Simulation summary

formula  space group  method  ion-clamped dielectric constant  frequency of the softest optical mode at the Brillouin-zone center [1/cm]  highest zone-centre phonon wavenumber with the longitudinal-optical (LO) correction [1/cm]
BaGe2O5  P2_1/c  r2SCANh  3.22  63  898